DFT results

Crystal	Space group	Functional	Remark	Result	measured
SnGeF<sub>6</sub>	Fm-3m	r²SCAN	-	electric field gradient V<sub>zz</sub> at Sn 0.00 ×10²¹ V/m²; electric field gradient V<sub>zz</sub> at Ge 0.00 ×10²¹ V/m²; electric field gradient V<sub>zz</sub> at F 16.1 ×10²¹ V/m²; η of the EFG at F 0.00	-
Ta<sub>2</sub>La<sub>3</sub>As<sub>2</sub>N<sub>4</sub>	I4/mmm	r²SCAN	-	ε<sub>2</sub>^inter(0.5 eV) 0.69; ε<sub>2</sub>^inter(0.75 eV) 0.64; ε<sub>2</sub>^inter(1 eV) 1.7; ε<sub>2</sub>^inter(1.25 eV) 4.7; ε<sub>2</sub>^inter(1.5 eV) 4.6; ε<sub>2</sub>^inter(2 eV) 14	-
NpPaCd<sub>2</sub>O<sub>8</sub>	Cmmm	r²SCAN	-	mean atomic volume 14 Å³ per atom	-
PdK<sub>2</sub>Po<sub>2</sub>	Immm	r²SCAN+rVV10 shifted to the HSE06 gap	-	refractive index along the a axis at 589 nm 3.32; index of refraction for b-polarized light (589 nm) 2.85; RI at 589 nm (along c) 2.29	-
Fe<sub>9</sub>O<sub>10</sub>	P-1	r²SCAN+U	-	rate of change of the band gap with pressure -12.3 meV/GPa; calculated band gap volume deformation potential 2.02 eV; calculated direct-gap volume deformation potential a<sub>V</sub> 0.18 eV; d ln μ/d ln V of the magnetic moment μ 0.11; bulk modulus of elasticity 164 GPa	-
MgEr<sub>2</sub>S<sub>4</sub>	Fd-3m	r²SCAN	4f levels left out	calculated energy gap 2.3 eV	MgEr2S4 (monoclinic): band gap 2.38 eV (single crystal)
La2C2Cl	C2/c	r²SCAN	-	ω<sub>p</sub> 2.83 eV; √⟨v_F²⟩ 5.15 ×10⁵ m/s; ρλ 39.6 ×10⁻¹⁶ Ω m²; minimum plasma frequency 0.48 eV; largest principal value of ω<sub>p</sub> 4.35 eV; electrical resistivity times electron mean free path (ρ·λ) for transport along the best axis 19.0 ×10⁻¹⁶ Ω m²	-
Cu<sub>4</sub>Pt<sub>3</sub>	Imm2	r²SCAN	-	mean Bader basin volume V<sub>Bader</sub> of Pt 16.5 Å^3; mean Bader basin volume V<sub>Bader</sub> of Cu 10.8 Å^3	-
Zn<sub>2</sub>MgLa	P6<sub>3</sub>/mmc	r²SCAN	-	Zn–Zn nearest-neighbor distance 2.66 Å; Mg–Zn nearest-neighbor distance 2.94 Å; La–Zn nearest-neighbor distance 3.05 Å	-
HfPd6Cu5	Cmmm	r²SCAN	-	ρλ figure of merit along the worst transport axis 18.0 ×10⁻¹⁶ Ω m²	-
Rh<sub>2</sub>MgGe<sub>2</sub>	I4/mmm	r²SCAN	-	ρλ figure of merit along the worst transport axis 17.7 ×10⁻¹⁶ Ω m²	-
MnHf<sub>2</sub>Ge<sub>2</sub>	C2/m	r²SCAN	-	Mn–Ge nearest-neighbor distance 2.39 Å; Hf–Ge nearest-neighbor distance 2.72 Å	-
AlFe<sub>3</sub>C	R-3m	r²SCAN	-	mean atoms-in-molecules (AIM) charge on Fe 0.10 e; mean atoms-in-molecules (AIM) charge on Al 1.13 e; mean atoms-in-molecules (AIM) charge on C -1.44 e	-
C<sub>12</sub>H<sub>18</sub>N<sub>8</sub>O<sub>6</sub>	P-1	r²SCAN+rVV10	-	elastic shear modulus 5.4 GPa; modulus of elasticity 14.7 GPa; Poisson ratio 0.35; volumetric mass density 1.62 g/cc; bulk modulus of elasticity 14.5 GPa; universal anisotropy index A^U 3.5	-
AmBiRa<sub>2</sub>O<sub>6</sub>	C2/m	r²SCAN	-	magnitude of the Am spin magnetic moment with spin-orbit coupling 4.01 μ_B	-
SrMnRuGe2	I-4m2	r²SCAN	-	Sr 4d PDOS at E<sub>F</sub> (states/eV/Sr atom) 0.21; Mn 3d PDOS at E<sub>F</sub> (states/eV/Mn atom) 0.52; Ru 4d PDOS at E<sub>F</sub> (states/eV/Ru atom) 0.68; Ge 4s PDOS at E<sub>F</sub> (states/eV/Ge atom) 0.030; Ge 4p PDOS at E<sub>F</sub> (states/eV/Ge atom) 0.19	-
AgPd<sub>6</sub>Mo<sub>2</sub>	P-6m2	r²SCAN	-	hyperbolic window width 0.00 eV; mean imaginary part of the interband dielectric function from 800 to 2500 nm 51	-
Pt2AlSn4	R-3m	r²SCAN	-	CIELAB lightness L* 84; a* value -1; CIELAB b* (+ yellow, − blue) -1; CIELAB chroma 2	-
Al<sub>3</sub>AgK<sub>2</sub>F<sub>12</sub>	R-3m	HSE	-	calculated lowest direct bandgap 5.73 eV; calculated E<sub>g</sub>^SOC 5.59 eV; calculated smallest direct gap including spin–orbit coupling (SOC) 5.61 eV	-
RbPbAs	P63mc	r²SCAN shifted to the HSE06 gap + SOC	-	n<sub>o</sub>(589 nm) 3.80; RI at 589 nm (along c) 2.74	-
MnTeS2	P2/m	r²SCAN+rVV10	-	K<sub>0</sub> 26 GPa	-
YLaTe<sub>2</sub>	R-3m	HSE	-	calculated energy gap 0.0 eV	-
PtPdCaGe<sub>2</sub>	P4/nmm	r²SCAN	-	Pd 4d orbital occupancy per atom 9.3; mean energy of the filled palladium 4d states measured from the Fermi level -3.54 eV; Pt 5d orbital occupancy per atom 9.0; mean energy of the filled platinum 5d states measured from the Fermi level -4.12 eV; Ge 4s orbital occupancy per atom 1.5; mean energy of the filled germanium 4s states measured from the Fermi level -9.03 eV	-
OsRbCl<sub>6</sub>	R-3m	r²SCAN+rVV10 shifted to the HSE06 gap	-	zero-frequency electronic refractive index 2.14; ε<sub>inf</sub> 4.58; optical constant n at 589 nm 2.55; birefringence in the long-wavelength limit 0.025; Δn at 589 nm 0.151; photon energy at which the direct absorption coefficient reaches 1 μm⁻¹ 2.24 eV	-